Task: estimate the r²SCAN result for 4H-SiC (P63mc) with B on 1.56% of the C sites (7.6×10²⁰ cm⁻³) (periodic array of neutral dopants, site beside 4 Si (quasi-cubic), at the undoped r2SCAN lattice, a competing form, moved to the site beside 4 Si (hexagonal), site symmetry 3m) (remark: not checked against measurements).
Answer: ΔE relative to the most stable form with 3m site symmetry 0.05 eV, average B nearest-neighbor distance 1.931 Å, shortest distance from B to an atom in its first coordination shell 1.923 Å, maximum nearest-neighbour distance of B 1.934 Å, B off-centering distance 0.02 Å and magnetic moment per dopant atom 0.52 μB

Task: estimate the r²SCAN result for 4H-SiC (P63mc) with Bi on 2.78% of the Si sites (1.3×10²¹ cm⁻³) (periodic array of neutral dopants, site beside 4 C (quasi-cubic), at the undoped r2SCAN lattice, a competing form, moved to the site beside 4 C (hexagonal), site symmetry 3m) (remark: not checked against measurements).
Answer: ΔE relative to the most stable form with 3m site symmetry 0.09 eV, average Bi nearest-neighbor distance 2.145 Å, shortest distance from Bi to an atom in its first coordination shell 2.142 Å, maximum nearest-neighbour distance of Bi 2.154 Å and Bi off-centering distance 0.00 Å

Task: estimate the r²SCAN result for 4H-SiC (P63mc) at a substitutional B doping level of 3.8×10²⁰/cm³ (0.781% of Si lattice sites) (periodic array of neutral dopants, site beside 4 C (hexagonal), at the undoped r2SCAN lattice, a competing form, moved to the site beside 4 C (quasi-cubic), site symmetry 3m) (remark: not checked against measurements).
Answer: ΔE relative to the most stable form with 3m site symmetry 0.03 eV, average B nearest-neighbor distance 1.765 Å, shortest distance from B to an atom in its first coordination shell 1.743 Å, maximum nearest-neighbour distance of B 1.772 Å and B off-centering distance 0.03 Å

Task: estimate the r²SCAN result for nitrogen-doped 3C-SiC (F-43m) with [N_Si] = 7.6×10²⁰ cm⁻³ (1.56% of that sublattice) (periodic array of neutral dopants, at the undoped r2SCAN lattice, a competing form, site symmetry -43m) (remark: not checked against measurements).
Answer: ΔE relative to the most stable form with 3m site symmetry 0.41 eV, average N nearest-neighbor distance 1.748 Å and N off-centering distance 0.00 Å